DFT results

According to HSE06@PBE, an ultrathin sheet of BiSbTe2Se (R3m, rhombohedral) (1 monolayer) (remark: doubtful) has an ionization potential of 5.72 eV. At the DFT (PBE) level, the (100) facet of WMoSi4 (tungsten molybdenum silicide) (C2/m, monoclinic) (thickness t = 12.2 Å) shows a density of states within about 0.2 eV of the Fermi level of 0.459 states/eV per atom. According to DFT (PBEsol), an alpha-Sr2VO4(001) slab (thickness t = 6.3 Å) has a work function of 1.81 eV. At the DFT (PBEsol) level, a NiAs-type SnCu(11-20) slab (thickness t = 4.1 Å) shows a mean distance to the nearest neighbour of 2.556 Å, a distance between the film's outermost nuclei of 2.072 Å and a shortest distance between two atoms of 2.494 Å. According to DFT (PBEsol), a trigonal Te(0001) slab (thickness t = 10.0 Å) has a work function of 4.40 eV. Experimentally, Te (P3121) has a work function of 4.73 eV (thermal work function). According to DFT (LDA), the (010) facet of PtGe2 (platinum germanide) (Pnnm, orthorhombic) (thickness t = 9.3 Å) has a density of states within about 0.2 eV of the Fermi level of 0.619 states/eV per atom. At the DFT (PBEsol) level, intermetallic SrHfPt2Bi2 (R3m, rhombohedral) shows a volume of 25.2 Å³/atom. At the optB86b-vdW level, HfZr2TiN4 (P2/m) shows a density of states within about 0.4 eV of the Fermi level of 0.375 states/eV per atom. At the DFT (r2SCAN) level, Cd4Se3S (P-43m, cubic) shows a bulk modulus of 54 GPa. According to DFT (PBE), a TiAl3-type VPt3(100) slab (thickness t = 7.7 Å) has a density of states within about 0.2 eV of the Fermi level of 1.119 states/eV per atom, a spin polarisation near the Fermi level of 19.04 % and a largest spin moment on one atom of 1.116 μB. At the DFT (PBEsol) level, Be6Te5S (Cm) shows a bulk modulus of 65 GPa. According to DFT (PBE), an intermetallic NiCu2Al4(11-20) slab (R3m, rhombohedral) (thickness t = 6.9 Å) has a mean distance to the nearest neighbour of 2.528 Å, a distance between the film's outermost nuclei of 5.721 Å and a shortest distance between two atoms of 2.328 Å.